Simulation summary

* Ta(CH3O)2N(a) → Ta(CH3O)2(a) + N(a) step on an ε-TaN(10-11) slab terminated by N: rev-vdW-DF2 breaking Ta-N bond distance at the TS 3.38 Å, transition-state imaginary-mode wavenumber with immobile slab atoms, sign dropped 12 cm⁻¹, net atomic Bader charges summed over the adsorbate in the transition state -0.76 e, ZPE correction to Ea,fwd -0.03 eV